DFT results

crystal; system; theory; remark; arithmetic mean of the Voigt and Reuss bulk moduli [GPa]; shear modulus G (VRH) [GPa]
Si-doped m-ZrO2 (P21/c), 18.8 cat% Si; relaxed lattice parameters and positions (zero stress), one Zr26Si6O64 SQS, no configurational averaging; r2SCAN+rVV10; "not checked against measurements; the monoclinic phase is strongly distorted; a more distorted form of the stress-free monoclinic phase is lower"; 174; 72
polar orthorhombic (Pca21) Hf0.5Zr0.5O2 with Sn on 18.8% of the cation sites; stress-free, one quasi-random Hf13Zr13Sn6O64 cell; DFT-LDA; "not checked against measurements; uncertain, as one strain is very soft"; 190; 105